trigonal Bi1 Ga8 Se7 (space group P-3m1, trigonal), middle one of the dopant pairs
functional: r²SCAN+D3(BJ)
minimum Bi–Bi separation: 5.036 angstrom

trigonal Ba3 O9 Ti1 Zr2 (space group P-3m1, trigonal), neutral barium self-interstitial, 30-atom supercell
functional: r²SCAN+D3(BJ)
calculated largest gap near E_F: 2.683 eV
calculated energy separation between the highest filled and lowest empty states: 0.000 eV

monoclinic Fe3 Ga3 Hf1 Ir2 Rh1 Ti2 (space group Cm, monoclinic)
functional: OFR2
DOS within ~0.4 eV of E_F: 0.303 states/eV per atom

monoclinic Ge2 Ni1 Sr1 (space group P2/m, monoclinic), neutral nickel-on-germanium antisite defect (site 2 of 3), pure-element reservoirs, 32-atom supercell
functional: r²SCAN+rVV10
formation energy: 0.9 eV

hexagonal Ca2 Pd3 Sb1(10-10) surface (space group P63/mmc, hexagonal), film 9.7 angstroms in thickness
functional: r²SCAN+SOC
remark: doubtful
DOS within ~0.2 eV of E_F: 0.490 states/eV per atom

tetragonal Hf1 Mg1 Sc2 (space group P4/mmm, tetragonal), neutral magnesium-on-scandium antisite defect, 48-atom supercell
functional: r2SCAN
mean outward displacement of first-shell atoms from the defect site: 0.013 angstrom
maximum displacement of a host atom from its unrelaxed position: 0.071 angstrom

SrMg5Y4 (space group P4/mmm), Lu substituting for Y (next to 8 Mg and 6 Y), 1 in 16
functional: HSE12s
DOS within ~0.4 eV of E_F: 0.830 states/eV per atom

SrGaAlSe4 (space group P4/nbm), (100) surface, 3.8 Å film
functional: HSE06
surface formation energy: 0.2 J m-2

monoclinic Hg1 Mg2 S5 Zn2 (space group Cm, monoclinic), neutral magnesium vacancy (site 1 of 2), 30-atom supercell
functional: PBEsol
remark: doubtful: the moment doesn't fit the electron count, so bands are partly filled on this k-mesh
net magnetic moment of the simulation cell (spin only): 0.986 μ_B
highest spin moment of any atom: 0.180 μ_B

monoclinic Ba2 Bi3 O8 Sb1 (space group Cm, monoclinic)
functional: r²SCAN+D3(BJ)
orientationally averaged effective hole mass (harmonic average): 1.276 m_e
excess enthalpy over a mechanical mixture of C2/m BaBi2O4 and C2/m BaSb2O4: 1.745 meV atom⁻¹

MoSi2-type Ti2Pd, tungsten incorporated on the titanium sublattice, 1 out of 18
functional: HSE06
DOS within ~0.4 eV of E_F: 0.499 states/eV per atom

tetragonal Au2 In1 Zn2(100) surface (space group P4/mbm, tetragonal), film 7.8 angstroms in thickness
functional: PBEsol
calculated energy band gap: 0.0 eV